Calculated properties

At the r2SCAN meta-GGA level, Ti3TaC3 in Cmcm (-0.8% biaxial strain in the (010) plane) shows a lattice parameter a of 8.642 Å, a lattice parameter b of 8.674 Å, a unit-cell edge length c of 4.292 Å, a crystal density of 7.444 g/cm³, an average distance from each atom to its closest neighbor of 2.114 Å and a shortest Ta nearest-neighbour distance of 2.157 Å.
At the HSE06+BSE level, CsRbI2O6 in #6 shows an Eb^exc of the direct-exciton ground state of 0.861 eV, an optical gap (lowest bright exciton) of 3.470 eV, a strong-absorption onset (α = 10 μm⁻¹) of 3.434 eV, a reflectance R at λ = 589 nm of 10.16 % and an index of refraction n for 589 nm light of 1.936.